DFT results

## ferroelectric orthorhombic HfO₂, nearest-neighbor Sc_{Hf}–N_{O} pair, charge +3, spin 1/2, on the O site with 3 Hf at a mean 2.10 Å, about C1 symmetry, nucleus: O with 4 Hf at 2.12 to 2.28 Å, 2.51 Å from the atom with the most spin
HSE06 results
remark: the electron may be partly the host's own
¹⁷O HFC principal value Aii (lowest in magnitude): -1.50 MHz
¹⁷O principal hyperfine coupling constant (middle by magnitude): -1.59 MHz
principal component of A(¹⁷O) with the largest absolute value: -11.4 MHz
core spin-polarisation contribution to A_iso(¹⁷O): 2.31 MHz

## alpha-Al₂O₃, nearest-neighbor Zn_{Al}–Si_{Al} pair, charge +1, spin 1/2, about C1 symmetry, nucleus: O with 4 Al at 1.85 to 1.99 Å, 5.92 Å from the atom with the most spin
HSE06 results
¹⁷O HFC principal value Aii (lowest in magnitude): 0.34 MHz
¹⁷O principal hyperfine coupling constant (middle by magnitude): 0.39 MHz
principal component of A(¹⁷O) with the largest absolute value: -12.4 MHz
core spin-polarisation contribution to A_iso(¹⁷O): 3.47 MHz